formula & system & method & remark & energy relative to the bulk monoclinic (P21/c) phase and free H2O at 0 K [meV per cation] & energy above the lowest structure found for this film [meV per cation] \\
\hline
free-standing (100) slab of tetragonal (P42/nmc) ZrO$_2$ with 8 cation layers & 3 adsorbed H$_2$O per face per 37 Å² surface unit cell, indices based on a 3.6 × 3.6 × 5.2 Å unit cell & r²SCAN+rVV10 & not checked against measurements; it may have no barrier to the lower form; only metastable & 27.4 & 8 \\